C substituting for Si at the metastable form of the coincidence interface of Si-terminated NiSi2(111) with N-terminated TiN(111), 1 solute per 0.88 nm², 7:12 surface unit cell match, twist angle 10.9°, TiN strain -2.8% and -2.8% by r2SCAN (remark: not checked against measurements; an idealized interface, with no sites tried inside the TiN; the clean interface may be only metastable; the conductor would break within itself first; the fracture surfaces are metastable) → free-surface segregation energy from its most stable form, off the lattice sites beside an empty Si site, in bulk NiSi2 (negative if bound) (solute on the TiN fracture surface) -3.43 eV
Si-site C at the coincidence heterointerface of NiSi2(111) and cubic (3C) SiC(111) with both surfaces terminated by Si, 1 solute per 1.13 nm², 9:13 surface unit cell match, twist angle 13.9°, SiC strain 2.9% and 2.9% by r2SCAN (remark: not checked against measurements; an idealized interface, with no sites tried inside the SiC; the conductor would break within itself first) → free-surface segregation energy from its most stable form, off the lattice sites beside an empty Si site, in bulk NiSi2 (negative if bound) (solute on the NiSi2 fracture surface) -0.24 eV